Task: estimate the PBE+D3(BJ) result for orthorhombic tungsten tin sulfide WSn3S8 (space group Imm2).
Answer: formation enthalpy -0.32 eV/atom

Q: What does PBE+U give for EuCoZn12 (space group Fm-3c)?
A: The length of lattice vector a is 12.19 Å.

Q: What does PW91 give for HgNBr (space group P21/c) (at 4 GPa)?
A: The electron effective mass is 0.26 m_e.

Task: estimate the optB88-vdW result for a sheet of Bi2GeSe2Te2 (remark: doubtful).
Answer: EA 4.61 eV